Calculations on zirconium(IV) sulfide (R-3m) with rev-vdW-DF2 yield a hole mass (harmonic mean over directions) of 0.756 m_e.
With r²SCAN, we obtain for ZnMgC (P4/nmm) ((3+3) SL) an onset of strong absorption (10 per μm) of 2.329 eV, a reflectance at 589 nm of 30.55 %, a refractive index at 589 nm of 3.439, an extinction coefficient at 589 nm of 0.317, a refractive index at 193 nm of 1.888 and an extinction coefficient at 193 nm of 2.386.
With RPA@r2SCAN, we obtain for Zn2Au (Fm-3m) a formation energy of -0.13 eV/atom.
With MACE-MPA-0 (machine-learned potential), we obtain for TiRh2 (C2/m) a volume of 14.6 Å³/atom.
Calculations on Cd4SeTe3 (P3m1) with MN12-SX yield a calculated band gap of 1.15 eV.
Calculations on AgCuCs3I (P4/mmm) ((1+1) SL) with MS0 (remark: doubtful: it includes the strain energy of another functional's geometry) yield a formation energy of -0.37 eV/atom.
With r²SCAN, we obtain for NiVGe (P-6m2) a density of states within about 0.4 eV of the Fermi level of 0.989 states/eV per atom.
Calculations on NbWC2 (Pmm2) (1 + 1 superlattice) with r²SCAN yield a density of 11.35 g/cm³, a mean distance to the nearest neighbour of 2.211 Å, a lattice constant a of 2.853 Å, a lattice constant b of 2.979 Å, a lattice constant c of 5.177 Å and a mean distance from W to its 6 nearest neighbours of 2.210 Å.
Calculations on Hf4ZnSn (P4/mmm) (1 + 1 superlattice) with HSEsol yield a density of states within about 0.4 eV of the Fermi level of 0.440 states/eV per atom.
Calculations on InTi2 (Cmcm) with PBEsol yield a calculated band gap of 0.00 eV.
With r²SCAN, we obtain for ScAg4Sn (F-43m) a volume of 19.6 Å³/atom.
With PBEsol, we obtain for AgHf (P4/nmm) a density of states within about 0.4 eV of the Fermi level of 0.502 states/eV per atom.
Calculations on MoTiSe2Te2 (P3m1) with rev-vdW-DF2 yield a formation energy of -0.63 eV/atom.
With PBEsol, we obtain for GeScBiS2Te2 (Pmm2) (2 + 2 superlattice) a formation energy of -0.57 eV/atom.
Calculations on Mg4RhNiAuAg (R-3m) (2 + 2 superlattice) with r²SCAN yield a calculated band gap of 0.00 eV.
Calculations on Zr4C (Pm-3m) with WC yield a density of states within about 0.4 eV of the Fermi level of 1.168 states/eV per atom.
Calculations on Ge4SeSTe2 (Pm) (2 + 2 superlattice) with r2SCAN+rVV10 yield a formation energy of -0.08 eV/atom.
Calculations on NiPt3Fe2 (P4/mmm) with r2SCAN+rVV10 (remark: doubtful: it includes the strain energy of another functional's geometry) yield a formation energy of -0.26 eV/atom.
Calculations on Al4Au3SrBaAs (Pmm2) ((1+1) SL) with LDA yield a density of states within about 0.4 eV of the Fermi level of 0.477 states/eV per atom.
With r2SCAN+rVV10, we obtain for Sc4Mn4Si3Ge (Pm) (remark: doubtful: it includes the strain energy of another functional's geometry) a formation energy of -0.69 eV/atom.
With PET-OMat-S (machine-learned potential), we obtain for Al4Co2Mn (P4/mmm) (remark: not the ground state) an elastic constant C44 of 93.72 GPa, a highest zone-centre vibration of the computed cell of 400.0 cm⁻¹, a Poisson's ratio (Hill average) of 0.261, a longitudinal speed of sound in a polycrystal of 7.016 km/s, a transverse speed of sound in a polycrystal of 3.987 km/s and an elastic Debye temperature of 556.8 K.
With PBEsol, we obtain for Cd3Mg3SeSTe4 (Cm) ((2+2) SL) a formation energy of -0.71 eV/atom.
With LDA, we obtain for InAu3Cu3Ag (P-6m2) ((1+1) SL) (remark: doubtful: the k-mesh, or the interpolation on it, may be too coarse) a density of states within about 0.4 eV of the Fermi level of 0.269 states/eV per atom.
Calculations on Pt4Fe2WMo (P4/mmm) ((1+1) SL) with mBEEF yield a net magnetic moment of 0.87 μB/atom.